When monolayer WSe2 on Mg(10-10) is calculated with r2SCAN+rVV10, the shift of the vacuum level caused by the 2D overlayer is 0.379 eV. We ran r2SCAN+rVV10 on 1L-PtSe2 on a Pb(110) electrode and found that its shift of the vacuum level caused by the 2D overlayer is 0.866 eV.